According to DFT-LDA, InGaAlN₃ (space group P3m1) has a mean electron effective mass of 0.15 electron masses.
According to DFT (PBEsol), LuInW2O8 (space group P-3m1) (remark: doubtful) has a mean electron effective mass of 1.24 electron masses.